DFT results

CuPt-ordered AlGaAs2 by r²SCAN => mean atomic volume 23 Å^3/atom